compound; symmetry; system; experiment; functional; remark; mean electron effective mass [electron masses]
LuLiO2; I4_1/amd; (110) in-plane biaxial strain of +1.5%, no out-of-plane cell relaxation; -; AM05; -; 0.41
Al2Se3S2; Cm; -; -; HSE06; -; 0.61
K2TiBr6; I4/m; -; -; PBEsol; doubtful; 1.84
CsGeTaS5; P-1; at a pressure of 2 GPa; -; r²SCAN; doubtful; 0.45
fcc argon; Fm-3m; -; electron mass = 0.5 m_e (solid, from Wannier series of Xe impurity, impurity exciton spectra); LDA; -; 0.50
Mg2CdZnS4; Cm; at 1.5 GPa; -; r²SCAN; -; 0.22
VNbO5; P4/nmm; -; -; TPSS; doubtful; 0.95
BaMg2Hg3O6; C2/m; -; -; v2-sregTM; doubtful; 0.71